DFT results

At the r2SCAN+rVV10 level, BiNiBaAs [P4/nmm, No. 129] shows a mean Bader charge (Ba) of 1.27 e, a mean Bader charge (Ni) of 0.01 e, a mean Bader charge (Bi) of -0.48 e and a mean Bader charge (As) of -0.80 e.